fluorinated wurtzite ZnO(10-10), with 11.9 F per nm², surface F atom (bonded to 2 Zn; 0.6 Å below the surface's top heavy atom; one of 4 alike) / r²SCAN+rVV10 (remark: the surface is metastable, as it has a lower form) / shortest bond length F-Zn 1.92 Å / longest bond length F-Zn 1.95 Å